Calculated properties

cubic GaNiAgTi (F-43m) by r2SCAN -> E$_{form}$ -0.2 eV per atom
C2H6Zn (P21/c) by optB88-vdW (remark: doubtful: it includes the strain energy of another functional's geometry) -> E$_{form}$ -0.1 eV per atom
monoclinic AlInAsSb (P2$_1$/m) by mBEEF (remark: doubtful: it includes the strain energy of another functional's geometry) -> E$_{form}$ -0.1 eV per atom
cubic PdCoTi$_6$ (Pm-3) by MS-PBEl -> E$_{form}$ -0.2 eV per atom
rhombohedral Sn$_6$AgCu (R-3) by r2SCAN -> E$_{form}$ 0.2 eV per atom
tetragonal Zr$_2$TaHfGe$_2$ (P4mm) by HSE06 -> E$_{form}$ -0.5 eV per atom
alpha-vanadium pentoxide (Pmmn) by vdW-DF-cx (remark: doubtful: it includes the strain energy of another functional's geometry) -> E$_{form}$ -2.6 eV per atom [experiment: formation enthalpy = -373 kcal/mol (298 K)]
rhombohedral Ga$_3$In$_2$As$_2$Sb$_3$ (R3m) by GAM (remark: doubtful: it includes the strain energy of another functional's geometry) -> E$_{form}$ -0.1 eV per atom
rhombohedral SnHg$_3$SeTe$_3$ (R3m) by r²SCAN-L (remark: doubtful: it includes the strain energy of another functional's geometry) -> E$_{form}$ -0.1 eV per atom
monoclinic Pb$_4$SbBr$_5$ (C2/m) by SevenNet-l3i5 (machine-learned potential) -> E$_{form}$ -0.8 eV per atom
monoclinic BiCdP (C2) by LAK (remark: doubtful: it includes the strain energy of another functional's geometry) -> E$_{form}$ 0.0 eV per atom
rhombohedral IrHgF$_6$ (R-3) by PBEsol -> E$_{form}$ -1.4 eV per atom
ZrWO4 (I41/amd) by r2SCAN (remark: doubtful: it includes the strain energy of another functional's geometry) -> E$_{form}$ -2.6 eV per atom
cubic WSrF$_6$ (Fm-3m), starting from the Fm-3m structure by PBEsol -> E$_{form}$ -2.9 eV per atom
trigonal Zn$_3$Hg$_3$SSe$_5$ (P3m1) by HSE06 -> E$_{form}$ -0.5 eV per atom
tetragonal Al$_5$CuPtAg (P4mm) by r2SCAN -> E$_{form}$ -0.3 eV per atom